Simulation summary

Compound & System & Theory & Remark & ¹⁷O quadrupolar coupling constant C_Q [MHz] \\
\hline
amorphous In-Zn oxide (In:Zn = 1:1) & O atom (bonded to 3 In and 1 Zn at 1.90 to 2.28 Å), defect-free, quenched sample 5 & HSE06 on r²SCAN geometries & such values missed their lab check; a learned potential made the glass & -2.19 \\